| Crystal | Space group | Method | Result |
|---|---|---|---|
| SnBi6Sb2Se | R3m, rhombohedral | r2SCAN+rVV10 | width of the hyperbolic energy window 0.00 eV; C*_ab 3; lightness L* 88; CIELAB a* 0.00; color coordinate b* -3; solar-weighted absorptance of a planar surface 32 % |
| IrTe2 | C2/m | DFT (r2SCAN) | width of the hyperbolic energy window 0.00 eV; C*_ab 3; lightness L* 78; CIELAB a* -3; color coordinate b* 1; smallest eigenvalue of the plasma frequency tensor 1.16 eV |
| FeCoBe2 | I4/mmm, tetragonal | DFT (r2SCAN) | width of the hyperbolic energy window 0.00 eV; C*_ab 4; lightness L* 80; CIELAB a* 1; color coordinate b* 3; smallest eigenvalue of the plasma frequency tensor 3.76 eV |
| Zr3C2Cl2 | R-3m | DFT (r2SCAN) | width of the hyperbolic energy window 0.94 eV; C*_ab 11; lightness L* 61; CIELAB a* 7; color coordinate b* 9; smallest eigenvalue of the plasma frequency tensor 0.35 eV |
| Ca4Sn3S5 | I4/mmm, tetragonal | r2SCAN+rVV10 | width of the hyperbolic energy window 0.55 eV; C*_ab 3; lightness L* 68; CIELAB a* -1; color coordinate b* -3; smallest eigenvalue of the plasma frequency tensor 0.04 eV |
| YSiI | P-3m1, trigonal | DFT (r2SCAN) | width of the hyperbolic energy window 1.62 eV; C*_ab 16; lightness L* 66; CIELAB a* 10; color coordinate b* 13; smallest eigenvalue of the plasma frequency tensor 0.41 eV |
| Y8CuP5S3 | P6_3/mmc, hexagonal | DFT (r2SCAN) | width of the hyperbolic energy window 0.00 eV; C*_ab 10; lightness L* 54; CIELAB a* 3; color coordinate b* -10; smallest eigenvalue of the plasma frequency tensor 2.06 eV |
| K2AgAu2 | Cmce | r2SCAN+rVV10 | width of the hyperbolic energy window 0.27 eV; C*_ab 2; lightness L* 70; CIELAB a* 2; color coordinate b* 1; smallest eigenvalue of the plasma frequency tensor 2.48 eV |
| SrAl5Si | P4/mmm | DFT (r2SCAN) | width of the hyperbolic energy window 0.23 eV; C*_ab 1; lightness L* 91; CIELAB a* -1; color coordinate b* -1; smallest eigenvalue of the plasma frequency tensor 2.96 eV |
| Sc3Ti4N7 | R3 | DFT (r2SCAN) | width of the hyperbolic energy window 0.00 eV; C*_ab 35; lightness L* 53; CIELAB a* 34; color coordinate b* 9; smallest eigenvalue of the plasma frequency tensor 4.71 eV |
| Na2Zn9Al8 | R-3m, rhombohedral | DFT (r2SCAN) | width of the hyperbolic energy window 0.00 eV; C*_ab 0.0; lightness L* 91; CIELAB a* 0.00; color coordinate b* 0.0; smallest eigenvalue of the plasma frequency tensor 4.63 eV |
| HfNb3S8 | P2/m, monoclinic | DFT (r2SCAN) | width of the hyperbolic energy window 0.24 eV; C*_ab 18; lightness L* 68; CIELAB a* 3; color coordinate b* 17; smallest eigenvalue of the plasma frequency tensor 1.20 eV |
| Mg6GeAsN2 | Fm-3m | DFT (r2SCAN) | width of the hyperbolic energy window 0.00 eV; C*_ab 12; lightness L* 55; CIELAB a* 0.00; color coordinate b* -12; smallest eigenvalue of the plasma frequency tensor 2.70 eV |
| Co3RhSi8 | Pm-3m, cubic | DFT (r2SCAN) | width of the hyperbolic energy window 0.00 eV; C*_ab 5; lightness L* 62; CIELAB a* 3; color coordinate b* -4; smallest eigenvalue of the plasma frequency tensor 5.53 eV |
| hexagonal Y3Si5 | - | DFT (r2SCAN) | width of the hyperbolic energy window 0.00 eV; C*_ab 3; lightness L* 79; CIELAB a* 2; color coordinate b* -2; smallest eigenvalue of the plasma frequency tensor 3.10 eV |
| La4BiPdSe3 | R3m, rhombohedral | r2SCAN+rVV10 | width of the hyperbolic energy window 0.00 eV; C*_ab 3; lightness L* 57; CIELAB a* -2; color coordinate b* -1; smallest eigenvalue of the plasma frequency tensor 3.58 eV |